Simulation summary

Calculations on a freestanding Hf₀.₅Zr₀.₅O₂ membrane with (111) faces and 6 cation layers, derived from the polar oIII polymorph (Pca2_1) (polar axis c, Hf and Zr in alternate planes, with 1 × (OH⁻ added on the positive face and H⁺ added on the negative face), doped with 1 Si for Hf per 45 Å² cell, dopants in the outermost cation layer at the polarization's negative face) with r²SCAN+rVV10 (remark: not checked against measurements; includes a lasting rearrangement of the host) yield a mean change on doping in the bond vectors of cation layer 1 (counted from the polarization's positive face) of 0.00 Å, a mean change on doping in the bond vectors of cation layer 2 (counted from the polarization's positive face) of 0.00 Å, a mean change on doping in the bond vectors of cation layer 3 (counted from the polarization's positive face) of 0.01 Å, a mean change on doping in the bond vectors of cation layer 4 (counted from the polarization's positive face) of 0.02 Å, a mean change on doping in the bond vectors of cation layer 5 (counted from the polarization's positive face) of 0.08 Å and a mean change on doping in the bond vectors of cation layer 6 (counted from the polarization's positive face) of 0.47 Å.